First-principles data

r²SCAN+D4 gives Sb substituting for Hg in Mg2CdHgSe4 in P1 (1 in 4) a total spin magnetic moment of the cell of 1 Bohr magnetons and a maximum local spin moment of 0.376 Bohr magnetons.